{"compound": "IrH(PF3)4(ads) on O-precovered Ir(111) with an O areal density of 5.0 × 10^14 cm⁻²", "system": "simulation cell of 1.61 nm² in the surface plane", "method": "optB88-vdW//rev-vdW-DF2", "remark": "the same calculation in rev-vdW-DF2 missed its lab check on clean surfaces", "E_ad (negative = bound) [eV]": -0.95}
{"compound": "gaseous BCl2(NEtMe)", "system": "name: dichloro(ethylmethylamino)borane", "method": "ωB97M-V//ωB97X-D3(BJ)", "remark": "not checked against measurements; the ion is at best metastable", "anion vertical electron detachment energy (VEDE) [eV]": 0.57}